Simulation summary

1. ZnPd6Mo (space group P4/mmm, #123): r²SCAN modulus of elasticity in shear 82.2 GPa, Young's modulus E 216 GPa, Poisson ratio 0.31, mass density 11.3 g/cm3, inverse volume compressibility 192 GPa, elastic anisotropy index Aᵁ 0.46
2. magnesium thiochromite (MgCr2S4) (space group Fd-3m, #227): r²SCAN modulus of elasticity in shear 35.8 GPa, Young's modulus E 94.6 GPa, Poisson ratio 0.32, mass density 3.23 g/cm3, inverse volume compressibility 88.4 GPa, elastic anisotropy index Aᵁ 0.72
3. CaY2ZrO6 (space group R3): r²SCAN modulus of elasticity in shear 64.9 GPa, Young's modulus E 169 GPa, Poisson ratio 0.30, mass density 4.79 g/cm3, inverse volume compressibility 136 GPa, elastic anisotropy index Aᵁ 0.25
4. CH8BLiN2O (space group C2/c, #15): r2SCAN+rVV10 modulus of elasticity in shear 7.3 GPa, Young's modulus E 18.7 GPa, Poisson ratio 0.29, mass density 1.14 g/cm3, inverse volume compressibility 12.7 GPa, elastic anisotropy index Aᵁ 1.9